Simulation summary

HSE06 predicts that orthorhombic YAlN2 (Pna21, no. 33) has a theoretical direct gap Eg^dir of 3.61 eV, a ρ_calc of 4.38 g/cc and a signed distance to the hull of all other phases (positive above) of 181 meV atom⁻¹.